amorphous oxide of In and Ga in the atomic ratio 1:1, O atom (bonded to 3 In and 1 Ga; 2.66 Å from the defect) at an O vacancy holding one H (charge +1; as H on metal; the missing O was bonded to 1 In and 3 Ga; nearest metals Ga at 1.8 Å, In at 2.0 Å, Ga at 2.5 Å, Ga at 2.7 Å and Ga at 3.0 Å); HSE06 on r²SCAN geometries (remark: such values missed their lab check; a learned potential made the glass); ¹⁷O QCC (C_Q) 2.34 MHz
amorphous In-Ga-Zn oxide (In:Ga:Zn = 5:1:3), O atom (of a hydroxyl; neighbours Zn at 2.04 Å (which has 4 O), In at 2.17 Å (5 O), In at 2.25 Å (6 O); H at 1.006 Å; 1.01 Å from the defect) at interstitial H (charge -1; as a hydroxyl; nearest metals Zn at 2.7 Å, In at 2.8 Å, In at 2.8 Å, In at 2.8 Å and Zn at 2.9 Å); r2SCAN (remark: such values missed their lab check; a learned potential made the glass; it may ionize in a larger cell; metals trap two of the electrons, and in HSE06 such forms are almost never as stable as charge +1; includes a lasting rearrangement of the glass); ¹⁷O QCC (C_Q) -4.39 MHz; asymmetry η_Q of the quadrupole coupling tensor 0.53
In-Ga-Zn oxide (amorphous, 2:1:2 metal atomic ratio), O atom (bonded to 2 In and 1 Zn; 3.84 Å from the defect) at an O vacancy holding one H (charge -1; as H on metal; the missing O was bonded to 2 In and 2 Zn; nearest metals In at 2.2 Å, In at 2.2 Å, Zn at 2.5 Å, Zn at 2.9 Å and Zn at 3.0 Å); HSE06 on r²SCAN geometries (remark: such values missed their lab check; a learned potential made the glass; it may ionize in a larger cell; metals trap two of the electrons, and in HSE06 such forms are almost never as stable as charge +1; includes a lasting rearrangement of the glass); ¹⁷O QCC (C_Q) 3.69 MHz
amorphous InGaZnO4, O atom (bonded to 2 In and 2 Zn at 2.00 to 2.20 Å), defect-free, quenched sample 1; LAK on r²SCAN geometries (remark: such values missed their lab check; a learned potential made the glass); ¹⁷O QCC (C_Q) -1.69 MHz
amorphous In-Ga-Zn oxide (In:Ga:Zn = 5:1:6), O atom (bonded to 3 In at 2.15 to 2.21 Å), defect-free, quenched sample 4; LAK on r²SCAN geometries (remark: such values missed their lab check; a learned potential made the glass); ¹⁷O QCC (C_Q) 2.59 MHz
In-Ga-Zn oxide (amorphous, 3:1:1 metal atomic ratio), O atom (bonded to 4 In at 2.05 to 2.32 Å), defect-free, quenched sample 1; r2SCAN (remark: such values missed their lab check; a learned potential made the glass); ¹⁷O QCC (C_Q) 1.25 MHz; asymmetry η_Q of the quadrupole coupling tensor 0.43
amorphous In-Ga-Zn oxide (In:Ga:Zn = 2:2:1), O atom (bonded to 2 In, 1 Ga and 1 Zn at 1.96 to 2.25 Å), defect-free, quenched sample 3; HSE06 on r²SCAN geometries (remark: such values missed their lab check; a learned potential made the glass); ¹⁷O QCC (C_Q) 3.80 MHz
amorphous oxide of In and Zn in the atomic ratio 2:1, O atom (bonded to 4 In; 3.28 Å from the defect) at an O vacancy holding one H (charge +1; as H on metal; the missing O was bonded to 2 In and 2 Zn; nearest metals In at 2.1 Å, Zn at 2.2 Å, Zn at 2.6 Å, In at 2.6 Å and Zn at 3.3 Å); r2SCAN (remark: such values missed their lab check; a learned potential made the glass); ¹⁷O QCC (C_Q) -2.29 MHz; asymmetry η_Q of the quadrupole coupling tensor 0.60